Compound  Space group  Case  Theory  Remark  Result
unsupported (001) nanosheet comprising 4 cationic layers of orthorhombic Pca21-Hf₀.₅Zr₀.₅O₂  -  polar axis along c, alternating Hf and Zr planes, 2 H₂O adsorbed per 26 Å² surface cell on each side  r²SCAN+rVV10  not checked against measurements; it may have no barrier to the lower form; only metastable  interlayer separation Δz between cation planes 1 and 2 (plane 1 at the positive polar surface) 2.589 angstrom; interlayer separation Δz between cation planes 2 and 3 (plane 1 at the positive polar surface) 2.538 angstrom; interlayer separation Δz between cation planes 3 and 4 (plane 1 at the positive polar surface) 2.693 angstrom
amorphous In2O3  -  In atom (bonded to 6 O; 2.86 Å from the defect) at an O vacancy holding two H (charge +2; as one H on metal and a hydroxyl; the missing O was bonded to 3 In; nearest metals In at 2.2 Å, In at 2.3 Å, In at 2.4 Å, In at 3.2 Å and In at 3.2 Å)  LAK on r²SCAN geometries  such values missed their lab check, which had only other elements; a learned potential made the glass  C_Q(¹¹⁵In) 193 MHz
Al  Fm-3m  randomly placed Hf atoms on Al sites, 2.9 per 100 lattice sites  GGA-PBEsol  -  electronic density of states at the Fermi energy, N(EF) 0.42 states/(eV atom)
non-crystalline In–Ga–Zn oxide with [In]:[Ga]:[Zn] = 1:3:6  -  O atom (neighbours Ga at 1.82 Å (which has 4 O), Ga at 1.83 Å (3 O), Zn at 2.08 Å (4 O); 2.69 Å from the defect) at an O vacancy holding one H (charge +1; as H on metal; the missing O was bonded to 2 Ga and 1 Zn; nearest metals Ga at 1.8 Å, Ga at 1.8 Å, Zn at 2.6 Å, Zn at 3.2 Å and Ga at 3.4 Å)  HSE06 ΔSCF on r²SCAN geometries  not checked against measurements; a learned potential made the glass; without the cell's charged background, about 0.2 eV higher per unit of positive charge  O 1s core-level shift (CLS) from the mean O binding energy in the pristine film 0.99 eV
Al₂SiO₅ with an amorphous structure  -  reaction Al-O + NH3 → Al-NH2 + H-O of one molecule with one Al-O bond, search over bonds of this kind, lowest result  PBE0-D3(BJ) on r²SCAN+rVV10 geometries  barely checked against measurements; a learned potential made the glass; probably about 0.2 eV too low, to judge by coupled cluster on molecules; the search is unsure in glasses with a metal; the attacked bond doesn't fully break  energy of the transition state with respect to the separated reactants (free molecule and glass) -0.44 eV
gaseous MoCpBr2  -  name: dibromo(cyclopentadienyl)molybdenum  CCSD(T)//ωB97X-D3(BJ)  not checked against measurements  first vertical ionization energy 7.44 eV; adiabatic IE 7.21 eV; vertical electron affinity (VEA) 1.72 eV; EA_adiab 1.94 eV; negative-ion vertical detachment energy 2.07 eV
the reaction IrCp(CO)2* + O* → IrCp(CO)* + CO2* on Ir(111) precovered with 7.4 O per nm²  -  1.61 nm² cell  rev-vdW-DF2  the barrier may be far too high, as the path may not begin at the reactant's lowest pose  Ir-C bond length in the transition state (breaking bond) 2.12 angstrom; TS C···O distance (bond formation) 1.98 angstrom; magnitude of the imaginary frequency at the transition state in the rigid-slab approximation 370 1/cm; net adsorbate charge at the transition state from Bader analysis -0.27 e; ΔZPE‡ (forward) -0.03 eV
gallium zinc oxide (amorphous, 5 Ga per 1 Zn)  -  Ga atom (bonded to 4 O; 3.52 Å from the defect) at an O vacancy (charge 0; the missing O was bonded to 3 Ga; nearest metals Ga at 1.6 Å, Ga at 1.7 Å, Ga at 2.1 Å, Zn at 2.8 Å and Ga at 3.0 Å)  HSE06 on r²SCAN geometries  such values missed their lab check; a learned potential made the glass  ⁷¹Ga quadrupolar coupling constant C_Q -12.5 MHz
zincite (OZn)  -  vanadium-for-Zn substitution, charge state +1, 2 unpaired electrons, free-carrier scattering neglected, defect concentration 1 × 10²⁰ cm⁻³, directionally averaged  HSE06 (partly with r²SCAN force constants) + T-matrix and Boltzmann transport  the same calculation in r2SCAN missed its lab check on dopants that give free carriers; the defect's scattering is probably a little low; leaves out scattering by the defect's spin or reorientation  lattice thermal conductivity at 300 K with defect scattering from force-constant changes only 50.0 W/(m K)
amorphous In-Ga oxide (In:Ga = 1:1)  -  O atom (bonded to 2 In and 1 Ga; to 3 In and 1 Ga without the defect; 2.53 Å from the defect) at an O vacancy holding one H (charge +1; as H on metal; the missing O was bonded to 3 In and 1 Ga; nearest metals In at 2.5 Å, In at 2.5 Å, In at 2.7 Å, Ga at 2.7 Å and In at 3.0 Å)  r²SCAN  not checked against measurements; a learned potential made the glass; includes a lasting rearrangement of the glass; without the cell's charged background, about 0.2 eV higher per unit of positive charge; with the core hole its sign may differ  O 1s binding energy shift in the initial-state approximation, relative to the O mean in the pristine film -0.31 eV; initial-state O 1s core-level binding energy shift relative to the same atom in the defect-free structure -0.40 eV
Ge (Fd-3m) with Be on 0.781% of the Ge sites (3.4×10²⁰ cm⁻³)  -  periodic array of neutral dopants, at the undoped r2SCAN lattice, no spin-orbit coupling, conduction band edge taken at L  r²SCAN  the same calculation in HSE06 missed its lab check  optical band gap widening of the undoped host with the same number of holes in the rigid-band model 0.637 eV; rigid-band optical mass of the undoped host at the same hole density 0.287 mₑ; rigid-band unscreened plasma energy of the pristine host at equal hole density 1.81 eV
the reaction SiHCl3* → SiHCl2* + Cl* on Ru/Si-terminated CsCl-type RuSi(110) precovered with 12.3 O per nm²  -  0.97 nm² cell  optB88-vdW//rev-vdW-DF2  the same calculation in rev-vdW-DF2 missed its lab check on clean surfaces' barriers; the surface itself rearranges; the layer rearranges into a lower form than its reference; the layer has a lower arrangement that the search missed; the barrier may be too high, as the path starts above the reactants' lowest state; counts from the reactant's rearranged layer; the top may be too high, as its layer is in a higher form than the reactant's; the search may have missed a lower arrangement of the layer; may include a further rebuilding of the surface  activation energy from the adsorbed reactant 3.01 eV
clean rutile SnO₂(110)  -  ordered monolayer of the phosphonic acid C11H23O3P (R-PO(OH)2 → RPO3H* + H*, R = undec-10-enyl, H* on a surface anion), surface density 4.66 molecules per nm², 2 in each cell  r²SCAN+rVV10 on rev-vdW-DF2 geometries  this kind of calculation missed its lab check; sensitive to the slab's thickness; such changes were mostly too negative; not every molecule is bonded to the surface; protons moved, so the layer isn't quite the equation's product  ΔWF upon coating (vacuum-level offset, band bending not included) -1.81 eV
α-Al₂O₃  R-3c, No. 167  F_O–Hᵢ, spin-polarized, total moment 1 μB at charge state +1 and 0 μB at charge state 0  DD-r²SCAN + one-dimensional multiphonon theory with HSE06 coupling  one charge is never the lowest (negative U); one vibration describes it poorly; other routes probably dominate; such values missed their lab check badly, and real capture can be far faster  direct multiphonon-emission cross section for conduction-band electron capture at 300 K, q = +1 5e-21 cm²
near-interface Ga vacancy, SiO₂ on the polar faces of GaN  -  5.9-Å depth in GaN relative to interface 1, (0001) (Ga-polar) GaN face adjoining SiO₂, bonded to 4 N atoms  r²SCAN  one site in one model; not converged with the cell's size; an unsure charge correction; the same calculation in HSE06 missed its lab check  defect transition level (-1/-2) above EV of GaN 1.18 eV; defect transition level (-2/-3) above EV of GaN 1.62 eV
amorphous In-Ga-Zn oxide (In:Ga:Zn = 5:1:6)  -  O atom (bonded to 2 In and 1 Zn; 3.66 Å from the defect) at interstitial H (charge +1; as a hydroxyl; nearest metals Zn at 2.4 Å, Zn at 2.4 Å, In at 2.6 Å, Ga at 2.7 Å and In at 2.9 Å)  r²SCAN  not checked against measurements; a learned potential made the glass; without the cell's charged background, about 0.2 eV higher per unit of positive charge; with the core hole its sign may differ  O 1s binding energy shift in the initial-state approximation, relative to the O mean in the pristine film -0.04 eV; initial-state O 1s core-level binding energy shift relative to the same atom in the defect-free structure 0.03 eV